Simulation summary

With DFT-PBEsol, we obtain for the (010) surface of InGa3PSb3 (P1) (4.3 Å film) a surface energy per unit area of 0.4 J/m^2.